(0001)-oriented AlN with three-quarters of a monolayer of fluorine atoms, referenced to the topmost aluminum layer, surface F atom (bonded to Al; 0.1 Å below the adsorbate-free surface's top heavy atom; one of 3 alike) beside reacted HBr (split into Br (on Al) and H (on F)), adsorbate coverage of 1.00 per nm² by r2SCAN+rVV10 (remark: the slab has an unscreened polarization field; other products may be lower) → bond length F-Al 1.66 Å